First-principles data

formula & symmetry & case & method & remark & result \\
\hline
clean In2O3(111) (bixbyite, space group Ia-3) & - & surface In atom (bonded to 5 O, and to Cl of the adsorbate; 1.0 Å below the adsorbate-free surface's top heavy atom; one of 2 alike) beside reacted SiMe3Cl (split into C3H9Si (on O) and Cl (on In)), surface coverage 0.56 nm⁻² & r2SCAN on r2SCAN+rVV10 geometries & other products may be lower & net Bader charge of the indium atom in the ground state 1.91 e; Bader charge of In with the core hole (hole charge included) 2.32 e \\
ZnGaInO4 & P2/m, #10 & complex formed by Mg on the Zn site and interstitial O (Mg_Zn–O_i), Ga and Zn ordered in rows, charge +2, atom: In with 6 O at 2.06 to 2.37 Å, 2.3 Å from the defect & r2SCAN meta-GGA & - & net Bader charge on In in the ground state 1.94 e; defect-induced change in the Bader charge on indium 0.00 e \\
cubic InP & F-43m, #216 & vacant P site (Va_P), charge +1, atom: In with 3 P at 2.51 Å, 2.9 Å from the defect & r2SCAN meta-GGA & the vacancy's electrons may be shared out unevenly & net Bader charge on In in the ground state 0.74 e; defect-induced change in the Bader charge on indium -0.08 e \\
CuAu-I ordered InGaAs2 & P-4m2 & As on Ga's site, In and Ga in alternate (001) planes (the real alloy is mostly random), charge +2, atom: In with 4 As at 2.61 to 2.68 Å, 4.2 Å from the defect & r2SCAN meta-GGA & - & net Bader charge on In in the ground state 0.70 e; defect-induced change in the Bader charge on indium -0.01 e \\